Calculated properties

RbRhS2 (P-3m1) / PET-OMAD-S (machine-learned potential) / mean atomic volume: 21 Å^3/atom